{"formula": "Ce₃K₃PuSe₈", "sg": "No. 166", "xc": "r2SCAN+rVV10", "electron occupation of the 5f subshell per plutonium atom": 5.1, "Pu 5f-band center vs. EF (occupied states) [eV]": -1.25, "electron occupation of the 4p subshell per selenium atom": 4.7, "Se 4p-band center vs. EF (occupied states) [eV]": -2.28}
{"formula": "C₁₀H₁₀CdCl₂N₂S₂", "sg": "No. 43", "xc": "r2SCAN+rVV10", "electron occupation of the 2p subshell per nitrogen atom": 3.6, "VBM-referenced center of mass of the occupied N 2p partial DOS [eV]": -7.24, "electron occupation of the 1s subshell per hydrogen atom": 0.6, "VBM-referenced center of mass of the occupied H 1s partial DOS [eV]": -6.60, "electron occupation of the 4d subshell per cadmium atom": 10, "VBM-referenced center of mass of the occupied Cd 4d partial DOS [eV]": -7.39}
{"formula": "Ba₂CuO₆Pu", "sg": "No. 87", "xc": "r2SCAN+U", "electron occupation of the 5p subshell per barium atom": 5.9, "VBM-referenced center of mass of the occupied Ba 5p partial DOS [eV]": -11.46, "electron occupation of the 3d subshell per copper atom": 9.2, "VBM-referenced center of mass of the occupied Cu 3d partial DOS [eV]": -2.24, "electron occupation of the 6d subshell per plutonium atom": 1.8, "VBM-referenced center of mass of the occupied Pu 6d partial DOS [eV]": -3.85}
{"formula": "C14H19IN2", "sg": "P-1", "xc": "r2SCAN+rVV10", "electron occupation of the 5p subshell per iodine atom": 5.7, "VBM-referenced center of mass of the occupied I 5p partial DOS [eV]": -0.12}
{"formula": "AuSeTe", "sg": "No. 156", "xc": "r2SCAN+rVV10", "electron occupation of the 5d subshell per gold atom": 9.5, "Au 5d-band center vs. EF (occupied states) [eV]": -5.00, "electron occupation of the 5s subshell per tellurium atom": 1.9, "Te 5s-band center vs. EF (occupied states) [eV]": -11.63, "electron occupation of the 5p subshell per tellurium atom": 4.0, "Te 5p-band center vs. EF (occupied states) [eV]": -3.65}
{"formula": "Zr2N2Se", "sg": "Immm", "xc": "DFT (r2SCAN)", "electron occupation of the 4d subshell per zirconium atom": 2.1, "VBM-referenced center of mass of the occupied Zr 4d partial DOS [eV]": -3.24, "electron occupation of the 2p subshell per nitrogen atom": 4.1, "VBM-referenced center of mass of the occupied N 2p partial DOS [eV]": -2.79, "electron occupation of the 4p subshell per selenium atom": 4.8, "VBM-referenced center of mass of the occupied Se 4p partial DOS [eV]": -1.97}
{"formula": "Br₈InNaSn₂", "sg": "No. 10", "xc": "r2SCAN+rVV10", "electron occupation of the 4p subshell per bromine atom": 5.4, "VBM-referenced center of mass of the occupied Br 4p partial DOS [eV]": -2.32}
{"formula": "RbCd4As3", "sg": "R-3m", "xc": "r2SCAN+rVV10", "electron occupation of the 4p subshell per rubidium atom": 6.0, "Rb 4p-band center vs. EF (occupied states) [eV]": -11.79, "electron occupation of the 4d subshell per cadmium atom": 10, "Cd 4d-band center vs. EF (occupied states) [eV]": -8.99, "electron occupation of the 4s subshell per arsenic atom": 1.8, "As 4s-band center vs. EF (occupied states) [eV]": -10.71}
{"formula": "Ag₂Cl₆CsLa", "sg": "No. 15", "xc": "r2SCAN+rVV10", "electron occupation of the 5p subshell per cesium atom": 6.0, "VBM-referenced center of mass of the occupied Cs 5p partial DOS [eV]": -6.98, "electron occupation of the 4d subshell per silver atom": 9.9, "VBM-referenced center of mass of the occupied Ag 4d partial DOS [eV]": -1.88, "electron occupation of the 5d subshell per lanthanum atom": 1.5, "electron occupation of the 4f subshell per lanthanum atom": 0.2}
{"formula": "InRh₂Sc₃", "sg": "No. 123", "xc": "DFT (r2SCAN)", "electron occupation of the 3d subshell per scandium atom": 1.8, "Sc 3d-band center vs. EF (occupied states) [eV]": -2.47, "electron occupation of the 4d subshell per rhodium atom": 8.4, "Rh 4d-band center vs. EF (occupied states) [eV]": -3.02, "electron occupation of the 5s subshell per indium atom": 1.2, "In 5s-band center vs. EF (occupied states) [eV]": -5.86}
{"formula": "Ag₄MgSc", "sg": "No. 12", "xc": "DFT (r2SCAN)", "electron occupation of the 3d subshell per scandium atom": 1.9, "Sc 3d-band center vs. EF (occupied states) [eV]": -1.88, "electron occupation of the 4d subshell per silver atom": 9.8, "Ag 4d-band center vs. EF (occupied states) [eV]": -5.12}
{"formula": "ordered W₀.₅Mo₀.₅NiP₂", "sg": "No. 187", "xc": "DFT (r2SCAN)", "electron occupation of the 3p subshell per phosphorus atom": 3.6, "P 3p-band center vs. EF (occupied states) [eV]": -5.10}
{"formula": "Ag₅F₂S", "sg": "No. 8", "xc": "DFT (r2SCAN)", "electron occupation of the 4d subshell per silver atom": 9.8, "Ag 4d-band center vs. EF (occupied states) [eV]": -3.90, "electron occupation of the 3p subshell per sulfur atom": 4.7, "S 3p-band center vs. EF (occupied states) [eV]": -3.53, "electron occupation of the 2p subshell per fluorine atom": 5.7, "F 2p-band center vs. EF (occupied states) [eV]": -4.86}
{"formula": "BaBi₂Na₂Rb₂", "sg": "No. 166", "xc": "r2SCAN+rVV10", "electron occupation of the 4p subshell per rubidium atom": 6.0, "VBM-referenced center of mass of the occupied Rb 4p partial DOS [eV]": -12.47, "electron occupation of the 5p subshell per barium atom": 6.0, "VBM-referenced center of mass of the occupied Ba 5p partial DOS [eV]": -13.84, "electron occupation of the 6s subshell per bismuth atom": 1.8, "VBM-referenced center of mass of the occupied Bi 6s partial DOS [eV]": -9.39}
{"formula": "CuPrRaS₃", "sg": "No. 63", "xc": "r2SCAN+rVV10", "electron occupation of the 5d subshell per praseodymium atom": 2.0, "electron occupation of the 3d subshell per copper atom": 9.7, "VBM-referenced center of mass of the occupied Cu 3d partial DOS [eV]": -1.58, "electron occupation of the 3p subshell per sulfur atom": 5.0, "VBM-referenced center of mass of the occupied S 3p partial DOS [eV]": -2.54}
{"formula": "Ag₃Ga₃Mg₁₀", "sg": "No. 189", "xc": "DFT (r2SCAN)", "electron occupation of the 4d subshell per silver atom": 9.9, "Ag 4d-band center vs. EF (occupied states) [eV]": -5.56, "electron occupation of the 4s subshell per gallium atom": 1.7, "Ga 4s-band center vs. EF (occupied states) [eV]": -6.33, "electron occupation of the 4p subshell per gallium atom": 3.7, "Ga 4p-band center vs. EF (occupied states) [eV]": -2.48}